Calculated properties

We ran DFT-PBEsol on TiIr2Ga (Fm-3m, no. 225) and found that its density of states within about 0.2 eV of the Fermi level is 1.323 states/eV per atom and its mean Fermi velocity is 1.827 10⁵ m/s.

We ran r²SCAN+rVV10 on TiPt3 (I4/mmm, no. 139) and found that its density of states within about 0.2 eV of the Fermi level is 0.534 states/eV per atom and its mean Fermi velocity is 3.802 10⁵ m/s.

When Ti2CuIn (P4/mmm) is calculated with DFT (r2SCAN), the density of states within about 0.2 eV of the Fermi level is 0.570 states/eV per atom, the mean Fermi velocity is 4.249 10⁵ m/s and the spin polarisation near the Fermi level is 22.81 %.

We ran hybrid DFT (HSE06) on HfTi2Li3 (P4/mmm, no. 123) and found that its density of states within about 0.2 eV of the Fermi level is 0.501 states/eV per atom, its spin polarisation near the Fermi level is -7.38 % and its largest spin moment on one atom is 1.211 μB.

When PrIrPt (Imma, no. 74) is calculated with hybrid DFT (HSE06), the density of states within about 0.2 eV of the Fermi level is 0.526 states/eV per atom, the spin polarisation near the Fermi level is 2.00 % and the largest spin moment on one atom is 2.044 μB.

When Sc2Ti3Ir (R-3m, no. 166) is calculated with hybrid DFT (HSE06), the density of states within about 0.2 eV of the Fermi level is 0.588 states/eV per atom, the spin polarisation near the Fermi level is -41.66 %, the shear modulus (Hill average) is 45.00 GPa, the Young's modulus (Hill average) is 119.7 GPa, the elastic constant C11 is 159.6 GPa and the elastic constant C12 is 88.91 GPa.

We ran WC on TiWInC (P63mc, no. 186) and found that its density of states within about 0.2 eV of the Fermi level is 0.404 states/eV per atom.

When PtRh2Cd (Cmmm, no. 65) is calculated with DFT (LDA), the density of states within about 0.2 eV of the Fermi level is 1.070 states/eV per atom and the mean Fermi velocity is 3.872 10⁵ m/s.